Crystal	System	Functional	Remark	ΔH_298K for the reaction [eV]
reaction Sc(Me-amd)Cp2(g) + 23/4 [AlH(CH3)2]2(g) → Al3Sc(s) + 12/5 AlCp(g) + 61/10 Al(CH3)3(g) + 2 HCN(g) + 59/10 H2(g) + 47/10 CH4(g)	Me-amd: N,N'-dimethylacetamidinate	ωB97M-V with measured sublimation enthalpies and rev-vdW-DF2's formation energy of the solid	this method missed its lab check	8.12
reaction 1/2 [CoCl2]2(g) + 2 AlI3(g) → Co(s) + 2 AlClI2(g) + I2(g)	-	ωB97M(2) with measured sublimation enthalpies	the same calculation in ωB97M-V missed its lab check	-0.10
the reaction RhCl(PF3)2(g) + 1/2 H2O(g) → Rh(s) + 2 PF3(g) + 1/4 O2(g) + HCl(g)	-	ωB97M(2) with measured sublimation enthalpies	the same calculation in ωB97M-V missed its lab check	1.02
reaction Ni(iPr-amd)2(g) + 2 SiH2I2(g) → NiSi2(s) + 2 CH3CH(CH3)NCCH2(g) + 2 CH3CN(g) + C2H2(g) + 4 H2(g) + 4 HI(g)	iPr-amd: N,N'-diisopropylacetamidinate	ωB97M(2) with measured sublimation enthalpies and rev-vdW-DF2's formation energy of the solid	the same calculation in ωB97M-V missed its lab check	8.94
the reaction MoOCl4(g) + 2 CH3OH(g) → Mo(s) + 2 HCHO(g) + 1/2 O2(g) + 4 HCl(g)	-	ωB97M(2) with measured sublimation enthalpies	the same calculation in ωB97M-V missed its lab check	4.02
reaction Ru(C2H5)Cp(CO)2(g) + 2 CH3OH(g) → Ru(s) + 7/2 C2H4(g) + 2 HCHO(g) + 2 CO(g)	-	ωB97M(2) with measured sublimation enthalpies	the same calculation in ωB97M-V missed its lab check	4.27
reaction 5/4 [Al(N(CH3)2)3]2(g) + NiCp(NO)(g) + 1/10 H2(g) → NiAl(s) + 1/2 Al(N(CH3)2)3(g) + AlCp(g) + 3/5 HN(CH3)2(g) + 27/5 CH3NCH2(g) + NH3(g) + H2O(g)	-	ωB97M-V with measured sublimation enthalpies and rev-vdW-DF2's formation energy of the solid	this method missed its lab check	5.17
reaction 3 Rh(CH2CHCH2)3(g) + 4 SiH3CH3(g) → Rh3Si4(s) + 31/3 CH3CHCH2(g) + 7/2 H2(g)	-	CCSD(T) with measured sublimation enthalpies and rev-vdW-DF2's formation energy of the solid	-	-9.24
the reaction Co(CH2CHCH2)(CO)3(g) + 2 SiH3N(CH3)2(g) → CoSi2(s) + 2 CH3NCH2(g) + 3/2 C2H2(g) + 3 CO(g) + 5 H2(g)	-	ωB97M(2) with measured sublimation enthalpies and rev-vdW-DF2's formation energy of the solid	the same calculation in ωB97M-V missed its lab check	7.85
reaction 3 IrF6(g) + 19/2 SiH3N(CH3)2(g) → Ir3Si5(s) + 9/2 SiF4(g) + 19/2 HN(CH3)2(g) + 19/2 H2(g)	-	ωB97M-V with measured sublimation enthalpies and rev-vdW-DF2's formation energy of the solid	this method missed its lab check	-48.93
reaction MoO2Cl2(g) + 5/3 Si3H8(g) → MoSi2(s) + SiCl2(g) + 2 SiO(g) + 20/3 H2(g)	-	ωB97M(2) with measured sublimation enthalpies and rev-vdW-DF2's formation energy of the solid	the same calculation in ωB97M-V missed its lab check	-0.14
reaction 2 Ni(tmeda)Cl2(g) + SiH4(g) → Ni2Si(s) + 2 tmeda(g) + 4 HCl(g)	tmeda: tetramethylethylenediamine	CCSD(T) with measured sublimation enthalpies and rev-vdW-DF2's formation energy of the solid	-	1.05
reaction 3 IrCp(CO)2(g) + 5/2 SiH2Cl2(g) → Ir3Si(s) + 3 CpH(g) + 3/2 SiCl2(g) + 6 CO(g) + 2 HCl(g)	-	ωB97M(2) with measured sublimation enthalpies and rev-vdW-DF2's formation energy of the solid	the same calculation in ωB97M-V missed its lab check	6.94
reaction Co(acac)3(g) + SiH3CH3(g) → CoSi(s) + 13/5 CH2CCHCCH(g) + 3 CO2(g) + 83/10 H2(g)	acac: acetylacetonate	ωB97M-V with measured sublimation enthalpies and rev-vdW-DF2's formation energy of the solid	this method missed its lab check	11.11
reaction 2/3 Ru3(CO)12(g) + Si3H8(g) → Ru2Si3(s) + 8 CO(g) + 4 H2(g)	-	ωB97M-V with measured sublimation enthalpies and rev-vdW-DF2's formation energy of the solid	this method missed its lab check	-1.01
deposition of NbSi2(s) from NbBr5(g) and 13/12 Si3H8(g), releasing 5/4 SiBr4(g) and 13/3 H2(g)	-	ωB97M(2) with measured sublimation enthalpies and rev-vdW-DF2's formation energy of the solid	the same calculation in ωB97M-V missed its lab check	-3.29
reaction Ir(acac)3(g) + 9/2 N2H4(g) → Ir(s) + 9 HCN(g) + 6 CO(g) + 15 H2(g)	acac: acetylacetonate	ωB97M(2) with measured sublimation enthalpies	the same calculation in ωB97M-V missed its lab check	13.10
reaction 5 Al(C2H5)3(g) + TaI5(g) → Ta(s) + 5 Al(C2H5)2I(g) + 5/2 C2H4(g) + 5/2 C2H6(g)	-	ωB97M-V with measured sublimation enthalpies	this method missed its lab check	-2.89
the reaction TiBr4(g) + SiCl4(g) + 4 H2(g) → TiSi(s) + 4 HBr(g) + 4 HCl(g)	-	ωB97M-V with measured sublimation enthalpies and rev-vdW-DF2's formation energy of the solid	this method missed its lab check	5.10
reaction CoH(PF3)4(g) + Al(C2H5)3(g) → CoAl(s) + 4 PF3(g) + 3 C2H4(g) + 2 H2(g)	-	ωB97M(2) with measured sublimation enthalpies and rev-vdW-DF2's formation energy of the solid	the same calculation in ωB97M-V missed its lab check	5.37
reaction RhCp(CO)2(g) + 2 Al(CH3)2Cl(g) → RhAl(s) + Al(CH3)Cl2(g) + CpH(g) + 3/2 C2H2(g) + 2 CO(g) + 5/2 H2(g)	-	CCSD(T) with measured sublimation enthalpies and rev-vdW-DF2's formation energy of the solid	-	2.94
the reaction Ni(PF3)4(g) + SiHCl3(g) + H2(g) → NiSi(s) + 4 PF3(g) + 3 HCl(g)	-	CCSD(T) with measured sublimation enthalpies and rev-vdW-DF2's formation energy of the solid	-	2.96
reaction of gaseous W(CO)6 with 2 SiH3N(CH3)2(g) to give solid WSi2, 2 HN(CH3)2(g), 6 CO(g) and 2 H2(g)	-	ωB97M-V with measured sublimation enthalpies and rev-vdW-DF2's formation energy of the solid	this method missed its lab check	1.67
reaction Al(CH3)3(g) + RuO4(g) → RuAl(s) + 3/2 C2H6(g) + 2 O2(g)	-	ωB97M(2) with measured sublimation enthalpies and rev-vdW-DF2's formation energy of the solid	the same calculation in ωB97M-V missed its lab check	0.59
reaction 31 Ni(tmeda)Cl2(g) + 12 SiCl4(g) + 55 H2(g) → Ni31Si12(s) + 31 tmeda(g) + 110 HCl(g)	tmeda: tetramethylethylenediamine	ωB97M(2) with measured sublimation enthalpies and rev-vdW-DF2's formation energy of the solid	the same calculation in ωB97M-V missed its lab check	59.47
reaction TiCpCl3(g) + 7/2 SiH4(g) → TiSi2(s) + 3/2 SiCl2(g) + 5/2 C2H4(g) + 9/2 H2(g)	-	ωB97M(2) with measured sublimation enthalpies and rev-vdW-DF2's formation energy of the solid	the same calculation in ωB97M-V missed its lab check	2.35